Computed values

Formula & Symmetry & Method & Atomic volume [Å³/atom] \\
\hline
TiWSn2 & P-3m1, trigonal & r²SCAN & 24 \\
Cr5O12 & R-3c & r2SCAN+U & 15 \\
Ag2CoGe2Te5 & P21/c & r2SCAN+rVV10 & 25 \\
MnHf2TaN5 & P-1, triclinic & r²SCAN & 13 \\
Ni2FeRuO6 & R3, rhombohedral & r2SCAN+U & 10 \\
FeCuGa & Cmcm, orthorhombic & r²SCAN & 13 \\
Ba2NiAlN3 & Pbca, orthorhombic & r²SCAN & 18 \\
FeInHf2O6 & P-1 & r2SCAN+U & 15 \\
SrLaIn4 & P-6m2 & r²SCAN & 30 \\
CuMoO3 & R-3m, rhombohedral & r2SCAN+U+rVV10 & 16 \\
Ni2FeF7 & P4/mmm, tetragonal & r2SCAN+U & 14 \\
V2CN & P6_3/mmc, hexagonal & r²SCAN & 9 \\